{"formula": "amorphous InGaZnO4 quenched at 270 K/ps", "case": "O atom (bonded to 1 In, 1 Ga and 2 Zn; to 2 In and 2 Zn without the defect; 3.44 Å from the defect) at interstitial H (charge +1; as a hydroxyl; nearest metals Zn at 2.3 Å, In at 2.6 Å, Ga at 2.6 Å, Zn at 2.7 Å and In at 3.0 Å)", "xc": "r²SCAN", "remark": "not checked against measurements; a learned potential made the glass; without the cell's charged background, about 0.2 eV higher per unit of positive charge; with the core hole its sign may differ", "initial-state ΔBE(O 1s) vs. the O mean in the defect-free film [eV]": 0.41, "initial-state O 1s core-level binding energy shift relative to the same atom in the defect-free structure [eV]": 0.68}